First-principles data

Crystal; Symmetry; System; Theory; Remark; Relaxation volume of the defect with charge +2, electron chemical potential at the VBM [Å3]; ΔV_rel (q = +2, EF = EC) [Å3]
3C-SiC; F-43m; interstitial vanadium (V, which isn't a vacancy), in the lowest form on its migration path; r2SCAN meta-GGA; "a rival form or path lies close; not checked against measurements"; 14.4; 13.5